First-principles data

With r²SCAN ΔSCF on r²SCAN+rVV10 geometries, we obtain for a surface W atom (bonded to 10 W, and to F of the adsorbate; level with the adsorbate-free surface's top heavy atom; one of 3 alike) beside reacted HF (split into F (on W) and H (on W)) on adsorbate-free W (110) facet (θ = 0.88 nm⁻²) (remark: its lab check passed, but had no case like this; other products may be lower) a W 4f7/2 BE (vs. EF, one-point calibration to experiment) of 31.34 eV, a W 4f7/2 binding energy shift relative to the substrate peak of -0.05 eV, an initial-state contribution to the substrate-referenced tungsten 4f7/2 binding-energy shift of 0.16 eV and a ΔBE_final(W 4f7/2) vs. substrate peak of -0.21 eV.